DFT results

Crystal  Case  Theory  Calculated electronic band gap [eV]  experiment
fcc palladium hydride  +1.6% biaxial strain parallel to (001)  DFT (PBEsol)  0.0  unstrained PdH (Fm-3m): band gap 0 eV (a metal, no gap)